First-principles data

HSE06 on r2SCAN geometries predicts that an O atom (bonded to 1 In, 1 Ga and 1 Zn at 1.85 to 2.16 Å) in amorphous InGaZnO4 of low density (4.75 g/cm³) (defect-free, quenched sample 2) (remark: such values missed their lab check; a learned potential made the glass) has a C_Q (e²qQ/h) of ¹⁷O of 5.07 MHz.